Q: What does r²SCAN+rVV10 with HSE06 band edges give for TiSe₂/monolayer InSe (remark: this method failed a lab check: a barrier's change between two contacts, against spectra)?
A: The n-type Schottky barrier is 1.317 eV and the p-type Schottky barrier is 1.095 eV.

Q: What does r²SCAN+rVV10 give for tetragonal MgF₂(100) on cubic Ta(100) (remark: an idealized interface; this method failed its lab check)?
A: The clamped-ion interfacial 1/C is -1.7 m²/F and the frozen-ion interfacial contribution to the equivalent oxide thickness is -0.6 angstrom.

Q: What does r²SCAN+rVV10 give for I4/mmm TiH2(112) on Aea2 Si2CN4(100) (remark: this method failed a lab check: work of separation)?
A: The work per unit area to separate the interface into two free surfaces is 1.65 J/m2.

Task: estimate the r²SCAN with HSE06's opening result for amorphous SiO2/largely crystalline HfO2 with an oxide layer of 75% Nb and 25% Sr (remark: a learned potential made the glass).
Answer: calculated slab bandgap 4.133 eV